{"compound": "tetragonal HfTi5Zn4", "space_group": "P4/mmm, tetragonal", "method": "r²SCAN", "compression modulus [GPa]": 121}